compound	space group	system	functional	remark	result
ZnSe	F-43m	perfect 60° dislocation, Burgers vector 1/2⟨110⟩, line along ⟨110⟩, glide plane (111), lowest core structure found, dipole array with cores 19 Å apart	HSE06 on r2SCAN geometries	not checked against measurements; the cell has little or no gap, so it may not be converged; a split core, whose energy depends on the cell	line energy (core and elastic parts, mean of the Se and Zn cores) 0.796 eV/Å
InN	No. 186	threading screw dislocation (TSD), Burgers vector [0001], line along [0001], lowest core structure found, dipole array with cores 20 Å apart	LAK on r2SCAN geometries	not checked against measurements; the cell has little or no gap, so it may not be converged; a split core, whose energy depends on the cell	line energy (core and elastic parts) 2.370 eV/Å
AlP	No. 216	intrinsic Frank partial, Burgers vector 1/3⟨111⟩, line along ⟨110⟩, fault plane (111), lowest core structure found, dipole array with cores 19 Å apart	HSE06 on r2SCAN geometries	not checked against measurements	line energy (core, elastic and stacking fault parts, mean of the Al and P cores) 1.181 eV/Å
GaP	No. 216	intrinsic Frank partial, Burgers vector 1/3⟨111⟩, line along ⟨110⟩, fault plane (111), core structure: 5/7 ring, with every atom fourfold, dipole array with cores 16 Å apart	dielectric-dependent r2SCAN hybrid on r2SCAN geometries	not checked against measurements; the cell has little or no gap, so it may not be converged; an electronic state is unsure	line energy (core, elastic and stacking fault parts, mean of the Ga and P cores) 1.288 eV/Å
BP	F-43m	Lomer edge dislocation, Burgers vector 1/2⟨110⟩, line along ⟨110⟩, glide plane (001), core structure: 5/7 ring, dipole array with cores 15 Å apart	DFT-r2SCAN	not checked against measurements; the crystal between the cell's cores is strongly sheared	line energy (core and elastic parts, mean of the B and P cores) 1.975 eV/Å; prelogarithmic elastic factor 1.054 eV/Å; excess volume per unit length (mean of the B and P cores) 3.1 Å³/Å
Nb	No. 229	screw dislocations with b = 1/2⟨111⟩, Burgers vector 1/2⟨111⟩, line along ⟨111⟩, dipole array with cores 24 Å apart	r2SCAN on PBEsol geometries	not checked against measurements	line energy (core and elastic parts) 0.351 eV/Å
Si	No. 227	90° Shockley partials, Burgers vector 1/6⟨112⟩, line along ⟨110⟩, glide plane (111), core structure: glide set, with the double-period reconstruction, dipole array with cores 19 Å apart	HSE06 on r2SCAN geometries	not checked against measurements	line energy (core, elastic and stacking fault parts) 0.541 eV/Å
AlAs	No. 216	30° Shockley partials, Burgers vector 1/6⟨112⟩, line along ⟨110⟩, glide plane (111), core structure: glide set, with its core atoms paired along the line, dipole array with cores 19 Å apart	HSE06 on r2SCAN geometries	not checked against measurements	line energy (core, elastic and stacking fault parts, mean of the Al and As cores) 0.405 eV/Å